{"compound": "4-layer WS2 with AbA BaB AcA CaC stacking", "system": "stacking written from the bottom layer up, anion sites capitalized", "method": "r2SCAN+rVV10", "remark": "not checked against measurements", "fraction of the CBM probability density in layer 1 from the bottom [%]": 23, "fraction of the CBM probability density in layer 2 from the bottom [%]": 43, "fraction of the CBM probability density in layer 3 from the bottom [%]": 25, "fraction of the CBM probability density in layer 4 from the bottom [%]": 10}
{"compound": "MoSe2 (4 layers, stacked AbA BcB CaC AbA)", "system": "stacking written from the bottom layer up, anion sites capitalized", "method": "rev-vdW-DF2 with spin-orbit coupling", "remark": "not checked against measurements", "fraction of the CBM probability density in layer 1 from the bottom [%]": 30, "fraction of the CBM probability density in layer 2 from the bottom [%]": 42, "fraction of the CBM probability density in layer 3 from the bottom [%]": 23, "fraction of the CBM probability density in layer 4 from the bottom [%]": 6}